First-principles data

According to HLE17, Mg3PdGa2Al3 [P-62m] has a density of states N(E) averaged over approximately EF ± 0.2 eV of 0.331 states/eV per atom. At the DFT-r2SCAN level, a 2D sheet of Pt2Se3Te [P21/m] (3-layer) shows a density of states N(E) averaged over approximately EF ± 0.2 eV of 0.228 states/eV per atom. According to DFT-PBEsol, NaLiTa2Te4 [C2/m] has a calculated VBM–CBM gap of 0.5 eV. According to DFT-HSE06, a neutral Ge-on-Fe antisite defect (GeFe) (site 2 of 2) in MnFe6Ge [P-6m2] (24-atom simulation cell) has a density of states N(E) averaged over approximately EF ± 0.4 eV of 0.327 states/eV per atom, a degree of spin polarisation around EF of -36.02 %, a net spin magnetization integrated over the cell of 60.97 μB and a highest spin magnetic moment among all atomic sites of 4.017 μB. At the DFT-PBEsol level, As substituting for S (next to 3 Sn) in ZrSn3S4Se4 [C2/m] (1 in 8) shows a substitution energy E_sub of 1.4 eV. At the DFT-HSE06 level, the (001) surface of CaIn2Ir4Sn4 [I-42m] (14.5 Å film) (remark: doubtful: it includes the strain energy of another functional's geometry) shows an E_surf of 1.7 J/m^2. At the DFT-PBEsol level, the neutral Nb vacancy (VNb) in ZrNb2Fe9 [R-3m] (36-atom simulation cell) shows a mean radial displacement of the defect's first coordination shell (positive outward) of -0.036 Å and a maximum change in position of a host atom of 0.174 Å. According to DFT-PBEsol, the (11-20) facet of CsScCdBr6 [P312] (14.0 Å thick) has an E_surf of 0.1 J/m^2.